DFT results

With LDA, we obtain for a neutral interstitial lithium atom (Liᵢ) in RbCl₂F (P4/mmm, tetragonal) (32-atom supercell, referenced to the pure elements) (remark: doubtful: it includes the strain energy of another functional's geometry) a defect formation enthalpy ΔHf of -2.82 eV.